rev-vdW-DF2 gives (CH3)3CNH2 adsorbed on Mo(110) precovered with 1.8 CH2CHCHCH2 per nm² (1.12 nm² cell) (remark: the layer has a lower arrangement that the search missed) a nearest surface Mo distance from adsorbate N of 2.33 Å, a longest intra-adsorbate C-C bond length of 1.54 Å and a d(C–N) in the adsorbate of 1.50 Å.